Computed values

Compound  Space group  System  experimental value  Functional  Remark  Result
Si2Ge2H  -  freestanding sheet, outermost H replaced by Br  -  PBE  -  ionization potential (IP) 5.17 eV
CuO  P42/mmc  -  CuO (C2/c): formation enthalpy = -155.85 kJ/mol, or -0.80764 eV/atom (298 K)  PBE  doubtful: it includes the strain energy of another functional's geometry  formation energy from the elements -0.56 eV atom⁻¹
In3PSb2  Imm2  (010) slab, film 20.1 angstroms in thickness  -  PBE+D3(BJ)  -  ionization potential (IP) 4.55 eV
ordered Ge0.25Si0.75  C2/m  (001) slab, 20.0 Å thick hydrogen-passivated film  -  PBE  -  computed lowest direct bandgap 0.997 eV
SnPtS4  P2/m  freestanding sheet, 3L  -  PBE+D3(BJ)  -  ionization potential (IP) 5.97 eV
CaGe  Cmcm  (001) slab, film 11.8 angstroms in thickness  -  PBE  doubtful: it includes the strain energy of another functional's geometry  E_surf 0.58 J m-2
In5AlSb6  Pmm2  Sn dopant on a Sb site (site 2 of 4), site fraction 1/12  -  PBEsol  -  computed energy gap between occupied and unoccupied states 0.000 eV
Cd3S2Se  P3m1  Cl dopant on a S site (site 2 of 2), site fraction 1/8  -  BLYP  -  substitutional energy 0.07 eV